Calculated properties

- Sr10O(PO4)6 (space group No. 143): r2SCAN net magnetization 0.0 μB/atom
- RbFeMo2O8 (space group No. 164): r2SCAN+U (remark: the magnetic order is undecided) net magnetization 0.0 μB/atom
- Cd8Zn3PtTe12 (space group No. 1): r2SCANh net magnetization 0.0 μB/atom
- Y6GaSe5 (space group No. 12): r2SCANh net magnetization 0.0 μB/atom
- AlB2-type TaB2: LDA net magnetization 0.0 μB/atom
- Hg2InBi5 (space group No. 8): r2SCAN+rVV10 net magnetization 0.0 μB/atom
- Bi3AuO6 (space group No. 10): r2SCAN net magnetization 0.0 μB/atom
- mullite-type Al5O6(BO3): r2SCAN+rVV10 net magnetization 0.0 μB/atom